DFT results

At the DFT (PBE) level, Ru2PtNi [P4/mmm, tetragonal] (+2.4% [100] uniaxial strain, lateral dimensions fixed) shows a density of states within about 0.2 eV of the Fermi level of 1.679 states/eV per atom, a mean Fermi velocity of 3.033 10⁵ m/s, an energy relative to the unstrained cell of 9.598 meV/atom and a uniaxial stress, positive in tension of 9.148 GPa.